Simulation summary

| Crystal | Space group | Case | Functional | Result |
|---|---|---|---|---|
| ordered Hg0.25Zn0.75Te | P-43m | - | r2SCAN+rVV10 | mean atomic volume 29.7 Å3/atom |
| Rb6HgSe4 | P63mc | - | DFT-r2SCAN | ε_∞ (r2SCAN) 3.89 |
| Bi2SnSe4 | R-3m | neutral Se vacancy | DFT-r2SCAN | M_tot(with vacancy) − M_tot(pristine) 0.00 Bohr magnetons |
| TlUF6(1 0 0) surface | Fm-3m | - | the study of adsorption in HSE06+D4 (starting from r2SCAN+rVV10's structures) | HSE06-D4 adsorption energy of CO -0.21 eV |
| Sm2Co5Ga2(11-23) surface | R-3m | - | DFT-r2SCAN | surface energy per unit area 1.62 J/m2 |
| Hf3Ga2Sb | Cmcm | - | DFT-r2SCAN | E_f -0.51 eV atom⁻¹ |
| tetragonal YC2 | I4/mmm | - | DFT-r2SCAN | surface energy of the most stable facet and termination 0.75 J/m2; Φ (lowest-energy face, lowest-energy termination) 2.43 eV |
| TaGeAs | P4/nmm | - | r2SCAN+rVV10 | magnetic moment 0.00 μ_B/atom |